Calculated properties

Si(100)-(2×1), with one OH and one H on each dimer, and every OH on the same side of the row, reaction OH* + aniline → NHPh* + H2O, 1.18 nm² cell; optB88-vdW//r2SCAN+rVV10 (remark: not checked against measurements); adsorbed-product state energy with respect to the isolated reactants -0.41 eV; reaction energy from the separated reactants to the separated products 0.21 eV; energy required to desorb the gaseous product 0.63 eV
tetragonal (P42/nmc) Hf0.5Zr0.5O2 with La on 6.25% of the cation sites and compensating vacancies on 1.56% of the O sites, clamped to the polar phase's (001) plane at -3% biaxial strain, in its own lowest orientation, one quasi-random Hf15Zr15La2O63 cell; DFT (LDA) (remark: the same calculation in r2SCAN+rVV10 missed its lab check; the tetragonal cell is distorted, and is tetragonal only on average; functionals disagree widely); ⟨ε^S⟩, static relative permittivity 34.5; static dielectric constant ε$_{33}$ along the film normal (fixed strain, 4-fold axis along the normal) 21.7; smallest principal component of the clamped static dielectric tensor 21.7; intermediate principal value of the clamped static dielectric tensor 35.3; largest eigenvalue of the static dielectric tensor at fixed strain 46.5
elementary step Ta(cyclo[CCHCHCHCH])(CO)$_4$* → Ta(CO)$_4$* + cyclo[CCHCHCHCH]* over TaSi$_2$(10$\bar{1}$2) with Si termination; harmonic transition-state theory on RPBE//rev-vdW-DF2 (remark: the surface itself rearranges; the barrier may be far too high, as the path may not begin at the reactant's lowest pose); log10 k$_{fwd}$ (s⁻¹) at 200 °C 12.8; log10 k$_{fwd}$ (s⁻¹) at 300 °C 13.1; log10 k$_{fwd}$ (s⁻¹) at 400 °C 13.1; log₁₀(k_−1/s⁻¹), reverse step, per site with θ = 1 for each reacting adsorbate, T = 300 °C 3.6
bare Si(001)-2×1 surface with one As atom occupying the closest equivalent top-layer position that has no bond to the site, reaction PH3(g) → PH2* + H* (dissociative adsorption) at the two atoms of one dimer (bare Si and bare Si), 2.36 nm² supercell; RPBE//r2SCAN+rVV10 (remark: not checked against measurements); energy of reaction, from isolated reactants to product -1.83 eV
a-InGaZnO$_4$ (6.9 OH/nm²), intact adsorbed TiCl4, at a coverage of 0.86/nm²; r2SCAN on r2SCAN+rVV10 geometries (remark: one small patch, and a learned potential made the glass; the surface is metastable, as it has a lower form; a bond of the surface opens); vacuum-level shift upon adsorption (vs. the adsorbate-free surface) 0.88 eV
gas-phase reaction CH3C(O)OH + Si(NH2)(OSiH3)3 → NH3 + Si(OSiH3)3(OC(O)(CH3)), second reactant: a molecular model of an amino group on oxide; surface modeled: silicon oxynitride; ωB97X-D3(BJ); distance between the newly bonded H and N atoms in the first product 1.01 Å; Mayer bond order of the new H-N bond in the first product 1.00; Si-O distance (new bond, second product) 1.68 Å; MBO of the newly formed Si–O bond in product 2 1.11; q(Si) (Hirshfeld, reaction site, second product) 0.62 e
H interstitial in amorphous In-Ga-Zn-O (In:Ga:Zn = 1:1:2), one H–Ga bond (1.58 Å) and one H–Zn bond (2.09 Å), first O neighbour of H at 2.68 Å, defect in the -1 charge state; DFT-r2SCAN (remark: a learned potential made the glass; this method's wavenumbers just missed their lab check); highest hydrogen mode frequency, harmonic 1760 1/cm; H Bader charge -0.42 e
the gas-phase dissociative electron attachment e⁻ + TiMeCl2 → TiMeCl⁻ + Cl; CCSD(T)//ωB97X-D3(BJ) (remark: not checked against measurements; a ground state's spin is unsure; spin-contaminated); minimum energy thermochemically required for the reaction at 0 K 3.89 eV
hydroxylated monoclinic ZrO2(-111), with 4.5 bridging OH per nm², band of the bend of OH bonded to Hf and Zr (mixed with the Hf-O stretch of OH bonded to Hf and Zr; the 3rd highest in wavenumber of 3 such; one mode per cell) at the reacting site after the step O-H* + HfCl4 → O-HfCl3* + HCl, 1.3 nm² cell; r2SCAN+rVV10 (remark: such values missed their lab check in r2SCAN+rVV10; the product may have lower forms); harmonic frequency 486 1/cm
Cu atom dissolved interstitially in amorphous CaMgSi$_2$O$_6$, total charge +1, sample mean over the set of cells; r2SCAN+rVV10 on r2SCAN geometries (remark: not checked against measurements; a learned potential made the glass); ΔE‡ for 10 Å migration from the lowest-energy site 1.51 eV
gaseous MoO2I2, 10 Pa in N$_2$ carrier gas at 100 Pa; r2SCAN-D4//PBE0-D3(BJ) (remark: not checked against measurements); log10 of the equilibrium monomer fraction at 100 °C, per formula unit 0.0; log10 of the equilibrium monomer fraction at 200 °C, per formula unit 0.0; log10 of the equilibrium monomer fraction at 300 °C, per formula unit 0.0; log10 of the equilibrium monomer fraction at 400 °C, per formula unit 0.0
intermetallic Al$_2$NiSc (space group #63); r2SCAN + Boltzmann transport (remark: this method missed its lab check); electron mean free path λ along a at 295 K, from the ρλ product and the phonon-limited resistivity 10.3 nm; electron mean free path in the b direction at 295 K, as the ρλ product over the electron-phonon resistivity 7.70 nm; EMFP at 295 K, ∥ c (ρλ product / phonon-limited resistivity) 9.99 nm; a-axis electron mean free path at 295 K (current-weighted average) 11.4 nm; current-weighted electron mean free path along the b axis at 295 K 8.62 nm; λ$_e$ along c (current-weighted, T = 295 K) 10.6 nm
bare (0001)-oriented ruthenium surface, Ru atom (bonded to 6 C, and to 3 Ru of the surface) of intact adsorbed (2,4-dimethylpentadienyl)(ethylcyclopentadienyl)ruthenium, at a coverage of 0.99/nm²; r2SCAN+rVV10 (remark: partly dissociated, with a bond stretched by over 18%); d$_{min}$(Ru–C) 2.14 Å; longest Ru–C bond length 2.28 Å; shortest bond length Ru-Ru (to the surface) 2.58 Å; longest bond length Ru-Ru (to the surface) 2.78 Å; z coordinate relative to the highest non-hydrogen atom of the slab without adsorbate 2.2 Å
Si$_{0.5}$Ge$_{0.5}$(100)-(2×1) surface, each dimer atom capped by one Cl, etch step (*Ge)(*Si)SiCl2 + Cl2(g) → (*Si)SiCl3 + *GeCl (Cl2 breaking the Si-Ge back bond; once the site has reacted with 1 Cl2), 1.22 nm² supercell; r2SCAN+rVV10 (remark: includes the strain of a crowded layer; one random arrangement of the alloy); r(Si–Cl) for the newly formed bond, product 2.08 Å; r(Ge–Cl) for the newly formed bond, product 2.26 Å
oxidation of the Si–H bond in SiF$_3$-H by HO$_2$⁻ in water, with 3 extra water molecules treated explicitly, 1 mol L⁻¹ etchant, oxidation via a multistep mechanism; ωB97M-V/SMD//B3LYP-D4 (remark: this method missed its lab check; probably too high, as this functional overestimates saddles with a long O-O bond); electronic energy of the second transition state relative to the separated reactants (H-O forms, Si-H breaks and O-O breaks) -29.4 kJ/mol
Zr–O bond cleavage in Zr(OH)$_3$-OZr(OH)$_3$ (a cluster model of ZrO$_2$) by HF in aqueous solution, 3 extra explicit H2O, [etchant] = 1 M, incoming ligand coordinates to the metal first; ωB97M-V/SMD//B3LYP-D4 (remark: this method missed its lab check; the change with temperature is unreliable; the metal has fewer neighbors than in many solids, so may react far more easily than its film; the metal may hold too few waters; ωB97M-V's barriers on metals are below measured ones; forms with a further bridge, which can be much lower, were left out); Gibbs energy of activation at 80 °C taken as the largest increase from the reactants or any preceding minimum 56.7 kJ mol⁻¹; per-bond log10 TST rate (rate in s⁻¹) for 1 M etchant at T = 80 °C 4.5
an isolated pair of neutral Sc and Pb atoms, lowest electronic state found, spin-unrestricted; scalar-relativistic Hartree-Fock (remark: unlike r2SCAN's); difference between the numbers of majority- and minority-spin electrons at 0.4 Å 3; difference between the numbers of majority- and minority-spin electrons at 0.5 Å 3; difference between the numbers of majority- and minority-spin electrons at 0.6 Å 3; difference between the numbers of majority- and minority-spin electrons at 1.2 Å 3; difference between the numbers of majority- and minority-spin electrons at 1.3 Å 3; difference between the numbers of majority- and minority-spin electrons at 1.4 Å 3
[Fe(CH$_5$N)(H$_2$O)$_5$]³⁺ in aqueous solution, octahedral, sextet, ligand bound by 1 amine N; ligand, in any protonation state: methylamine; B3LYP-D4/C-PCM with no outer waters; bond length d(Fe–N) to the amine donor 2.103 Å; shortest iron–water bond length 2.042 Å; maximum Fe–O(water) bond length 2.076 Å
HfSiO4 on Si(001), O atom (bonded to 2 Si at 1.65 to 1.70 Å and 1 Hf at 2.18 Å; 4.4 Å into the amorphous HfSiO4 from the interface) in a stack; r2SCAN ΔSCF on HSE06 geometries (remark: atoms' shifts narrowly missed their lab check; one small model of the interface); O 1s core-electron binding energy shift (ΔCEBE), with the a-HfSiO$_4$ interior average set to zero 1.63 eV
amorphous multicomponent oxide with In, Ga and Zn cations in a mole ratio of 1:3:6, O atom (bonded to 1 Ga and 2 Zn; 3.87 Å from the defect) at interstitial H (charge +1; as a hydroxyl; nearest metals Ga at 2.4 Å, Zn at 2.4 Å, Zn at 2.6 Å, Ga at 3.2 Å and Zn at 3.4 Å); DFT-r2SCAN (remark: not checked against measurements; a learned potential made the glass; without the cell's charged background, about 0.2 eV higher per unit of positive charge; with the core hole its sign may differ); ΔE$_B$(O 1s, initial state) with respect to the pristine-film O average -0.08 eV; O 1s BE shift (initial state only, same atom, defective minus pristine) 0.01 eV
NaCl-type Al$_{0.75}$Sc$_{0.25}$N with In substituting 12.5% of the cations, fully relaxed Al$_{30}$Sc$_{12}$In$_6$N$_{48}$ supercell, one special quasi-random structure; DFT-r2SCAN (remark: the same calculation in r2SCAN+rVV10 missed its lab check); energy relative to the wurtzite phase 279.5 meV per formula unit
interstitial H near the interface of amorphous HfO2 on amorphous InGaZn4O7, 6.4 Å into the amorphous InGaZn4O7 from interface 2, bonded to 1 O at charge +1, bonded to 1 Ga at charge -1; HISS (remark: one site in one model; one charge is only metastable; the same calculation in HSE06 missed its lab check); (+1/0) charge transition level above the VBM of amorphous InGaZn$_4$O$_7$ 6.15 eV
tantalum nitride (space group #187), WC-type phase, uniaxially strained normal to (10$\bar{1}$0), no Poisson relaxation; DFT-r2SCAN; lowest phonon frequency at 18% tensile strain (small-supercell wavevectors, translational modes excluded, negative if imaginary) 1.21 THz
the gas-phase reaction Ru(C2H5)Cp(CO)2 + cyclo[OSiH2OSiH2] → Ru(OSiH2OSiH2CH2CH3)Cp(CO)2, second reactant: a molecular model of a siloxane ring of two Si; surface modeled: silica; PW6B95-D3(BJ)//ωB97X-D3(BJ) (remark: not checked against measurements; part of the path wasn't followed, so the barrier may be higher); ΔH‡(298 K) relative to separated reactants on the singlet surface 170.6 kJ mol⁻¹
hydroxyl-terminated wurtzite-type ZnO(10$\bar{1}$0) with 3.0 terminal and 3.0 bridged OH per nm² plus 3.0 coadsorbed H$_2$O per nm², band of the O-H stretch of OH bonded to Zn (4 modes per cell), 1.3 nm² surface cell; DFT-PBEsol (remark: not checked against measurements; rough, from few k-points); total in-plane IR intensity per cell (both components added) 23 km/mol
Mg on B's site in free-standing monolayer h-BN; rev-vdW-DF2; most stable charge state for E$_F$ at midgap -1 e
short-circuited capacitor of tetragonal P4mm BaTiO$_3$(001) with Ni-terminated NiAl(001) electrodes, 16 cation planes thick, ending in TiO2 below and BaO above, CsCl-type NiAl strained to fit the film, abrupt single-domain model, polarized toward the top interface, at the interface that the polarization points toward; r2SCAN+rVV10 (remark: not checked against measurements); number of contacts per unit area between film Ba and electrode Ni atoms 31.8 per nm²; minimum distance between Ba in the film and Ni in the electrode 2.89 Å; mean interfacial bond length between film Ba and electrode Ni 3.72 Å
CHNH(ads) → HCN(ads) + H(ads) on the Co(0001) surface; harmonic transition-state theory on RPBE//rev-vdW-DF2; log10 k$_{fwd}$ (s⁻¹) at 200 °C 2.8; log10 k$_{fwd}$ (s⁻¹) at 300 °C 4.7; log10 k$_{fwd}$ (s⁻¹) at 400 °C 6.0; log₁₀(k_−1/s⁻¹), reverse step, per site with θ = 1 for each reacting adsorbate, T = 300 °C 0.8
Zr–O bond cleavage in Zr(OH)$_3$-OZr(OH)$_3$ (a cluster model of ZrO$_2$) by NH$_3$ in aqueous solution, 3 extra explicit H2O, [etchant] = 1 M, incoming ligand coordinates to the metal first; ωB97M-V/SMD//B3LYP-D4 (remark: this method missed its lab check; the metal has fewer neighbors than in many solids, so may react far more easily than its film; the metal may hold too few waters; ωB97M-V's barriers on metals are below measured ones; forms with a further bridge, which can be much lower, were left out); ΔE‡_elec(gas) contribution to ΔG‡ (25 °C) 85.7 kJ mol⁻¹; implicit-solvent correction to the activation free energy at 25 °C -33.1 kJ mol⁻¹; contribution of the zero-point energy change to the free energy of activation at 25 °C 5.6 kJ mol⁻¹; thermal enthalpy term in the activation free energy at 25 °C -5.6 kJ mol⁻¹; entropy term (-TΔS) of the free energy barrier at 25 °C 13.4 kJ mol⁻¹
dicopper antimonide (space group #129), single-crystalline, (110) top surface, in-plane current with I ⟂ [1$\bar{1}$0], specularity parameter p = 0 at all surfaces; r2SCAN + a Boltzmann size-effect model (remark: not checked against measurements; its bulk resistivity comes from a calculation that missed its lab check); electrical resistivity as a 5 nm thin film at 295 K 27.0 μΩ cm; electrical resistivity as a 10 nm thin film at 295 K 19.3 μΩ cm; electrical resistivity as a 20 nm thin film at 295 K 15.2 μΩ cm
polar orthorhombic (Pca21) HfO2 with N on 3.12% of the anion sites and F on 3.12% of the anion sites, σ = 0, Hf$_{32}$O$_{60}$N$_2$F$_2$ supercell; DFT-HSE06; ⟨ε^S⟩, static relative permittivity 20.6; static dielectric constant along the long a axis at fixed strain 18.4; κ along b (static, fixed strain) 21.5; κ along the polar axis c (static, fixed strain) 21.8
AlN(10$\bar{1}$0) passivated with one NH$_2$ group on every outermost Al and one H atom on every outermost N, band of the antisymmetric N-H stretch of weakly hydrogen-bonded NH2 bonded to Al (4 modes per cell) at the reacting site after the step N-H* + MoO2Cl2 → N-MoO2Cl* + HCl, 0.9 nm² surface cell; r2SCAN+rVV10 (remark: the product may have lower forms); intensity-weighted mean harmonic frequency 3529 1/cm; harmonic frequency with H replaced by D 2595 1/cm